DFT (r2SCAN) predicts that MgIn3 in P4/mmm has a R at λ = 450 nm of 90 %, a R at λ = 550 nm of 89 %, a R at λ = 633 nm of 89 % and a R at λ = 650 nm of 90 %.

DFT (r2SCAN) gives ZrTiFe2 in P4/mmm a R at λ = 450 nm of 51 %, a R at λ = 550 nm of 50 %, a R at λ = 633 nm of 50 % and a R at λ = 650 nm of 50 %.

DFT (r2SCAN) predicts that AlPtMgLa in Cmc2₁ has a R at λ = 450 nm of 56 %, a R at λ = 550 nm of 55 %, a R at λ = 633 nm of 55 % and a R at λ = 650 nm of 54 %.

DFT (r2SCAN) gives NiIr3 in I4/mmm a R at λ = 450 nm of 72 %, a R at λ = 550 nm of 73 %, a R at λ = 633 nm of 74 % and a R at λ = 650 nm of 75 %.

DFT (r2SCAN) predicts that Rh2CuAl8 in C2/m has a R at λ = 450 nm of 55 %, a R at λ = 550 nm of 54 %, a R at λ = 633 nm of 56 % and a R at λ = 650 nm of 56 %.

DFT (r2SCAN) gives Al₇Ga₄Sr₃ in C2/m a R at λ = 450 nm of 65 %, a R at λ = 550 nm of 63 %, a R at λ = 633 nm of 61 % and a R at λ = 650 nm of 61 %.

DFT (r2SCAN) predicts that Sc₂O₂Te in P6₃/mmc has a R at λ = 450 nm of 30 %, a R at λ = 550 nm of 29 %, a R at λ = 633 nm of 29 % and a R at λ = 650 nm of 29 %.

DFT (r2SCAN) gives Ga₅InBa₅ in P6̄m2 a R at λ = 450 nm of 48 %, a R at λ = 550 nm of 47 %, a R at λ = 633 nm of 52 % and a R at λ = 650 nm of 52 %.

DFT (r2SCAN) predicts that Al₈MgY₃ in R3m has a R at λ = 450 nm of 60 %, a R at λ = 550 nm of 65 %, a R at λ = 633 nm of 63 % and a R at λ = 650 nm of 62 %.

DFT (r2SCAN) gives Al₅Co₂La in Immm a R at λ = 450 nm of 47 %, a R at λ = 550 nm of 46 %, a R at λ = 633 nm of 47 % and a R at λ = 650 nm of 47 %.

DFT (r2SCAN) gives Pt₆ZrSc₅ in Immm a R at λ = 450 nm of 14 %, a R at λ = 550 nm of 54 %, a R at λ = 633 nm of 60 % and a R at λ = 650 nm of 61 %.

DFT (r2SCAN) gives ScRhAl5 in P4/mmm a R at λ = 450 nm of 50 %, a R at λ = 550 nm of 53 %, a R at λ = 633 nm of 54 % and a R at λ = 650 nm of 54 %.

DFT (r2SCAN) gives AgPtScY in P4mm a R at λ = 450 nm of 27 %, a R at λ = 550 nm of 47 %, a R at λ = 633 nm of 56 % and a R at λ = 650 nm of 56 %.

DFT (r2SCAN) predicts that InPtPdLa in P3̄m1 has a R at λ = 450 nm of 43 %, a R at λ = 550 nm of 38 %, a R at λ = 633 nm of 51 % and a R at λ = 650 nm of 55 %.

DFT (r2SCAN) predicts that Zn₂Li₃ in R3̄m has a R at λ = 450 nm of 70 %, a R at λ = 550 nm of 78 %, a R at λ = 633 nm of 81 % and a R at λ = 650 nm of 82 %.

DFT (r2SCAN) predicts that HfRu₂Si in Cmcm has a R at λ = 450 nm of 50 %, a R at λ = 550 nm of 53 %, a R at λ = 633 nm of 52 % and a R at λ = 650 nm of 51 %.

DFT (r2SCAN) gives Cu₂Pt₃Ti in Cmmm a R at λ = 450 nm of 61 %, a R at λ = 550 nm of 62 %, a R at λ = 633 nm of 56 % and a R at λ = 650 nm of 57 %.

DFT (r2SCAN) predicts that YMg4Pt15 in P4/mmm has a R at λ = 450 nm of 64 %, a R at λ = 550 nm of 64 %, a R at λ = 633 nm of 58 % and a R at λ = 650 nm of 58 %.

DFT (r2SCAN) predicts that A15 OsNb₃ in Pm3̄n has a R at λ = 450 nm of 64 %, a R at λ = 550 nm of 64 %, a R at λ = 633 nm of 62 % and a R at λ = 650 nm of 62 %.

DFT (r2SCAN) gives AlGaBa in C2 a R at λ = 450 nm of 52 %, a R at λ = 550 nm of 49 %, a R at λ = 633 nm of 47 % and a R at λ = 650 nm of 47 %.

DFT (r2SCAN) gives Au₄CaSi₂ in Cmmm a R at λ = 450 nm of 51 %, a R at λ = 550 nm of 47 %, a R at λ = 633 nm of 56 % and a R at λ = 650 nm of 55 %.

DFT (r2SCAN) predicts that Ca2Rh4SnGe3 in P-4m2 has a R at λ = 450 nm of 47 %, a R at λ = 550 nm of 52 %, a R at λ = 633 nm of 64 % and a R at λ = 650 nm of 64 %.

DFT (r2SCAN) gives ordered Pd₃In₀.₂₅Ga₀.₇₅ in P4/mmm a R at λ = 450 nm of 59 %, a R at λ = 550 nm of 67 %, a R at λ = 633 nm of 65 % and a R at λ = 650 nm of 64 %.

r²SCAN+U gives CoCu₆O₈ in Fm3̄m a R at λ = 450 nm of 26 %, a R at λ = 550 nm of 23 %, a R at λ = 633 nm of 15 % and a R at λ = 650 nm of 15 %.